Simulation summary

crystal & system & theory & remark & result \\
\hline
SiO2 on Si(001) & Si dangling bond (backed by three Si, a model of the Pb1 centre) with added O near the interface, 0.7 Å into the Si from interface 2 & HSE06 hybrid DFT & one site in one model; a lower structure may be missing; the passivant also bonds to other atoms; the defect moves or rebonds away from this site; a nearby site is lower; this method missed its lab check & E$_{t}$ − E$_{v}$ (+1/0), Si 0.33 eV \\
N-vacancy defect near the interface between Si$_{4}$O$_{5}$N$_{2}$ and Si(001) & d = 3.4 Å from interface 1 into a-Si$_{4}$O$_{5}$N$_{2}$, local coordination 3 × Si & TASK & one site in one model; the defect moves or rebonds away from this site; includes a wider rearrangement of the stack; the same calculation in HSE06 missed its lab check & E$_{t}$ − E$_{v}$ (+1/0), Si 0.54 eV \\
an N vacancy near the interface of Si3N4 on Si(111) & 2.9 Å into the amorphous Si3N4 from interface 2, at a site bonded to 3 Si & HISS & one site in one model; one charge is only metastable; includes a wider rearrangement of the stack; the same calculation in HSE06 missed its lab check & E$_{t}$ − E$_{v}$ (0/-1), Si -0.76 eV \\
interstitial H near the interface of HfO2/SiO2 on Si(110) & 5.2 Å into the amorphous HfO2 from interface 3, the second interface of SiO2 with HfO2, bonded to 1 O at charge +1, bonded to 2 Hf at charge -1 & r2SCAN meta-GGA & one site in one model; its depth differs with its charge; the same calculation in HSE06 missed its lab check & E$_{t}$ − E$_{v}$ (+1/-1), Si 0.31 eV \\